Calculated properties

r²SCAN+rVV10 predicts that Hg1 Rb1 S2 Tl1 in P2/c, No. 13 has an electron band mass of 0.40 m₀.
DFT-r2SCAN gives Hg3 Se2 Te1 in C2, No. 5 an electron band mass of 0.60 m₀.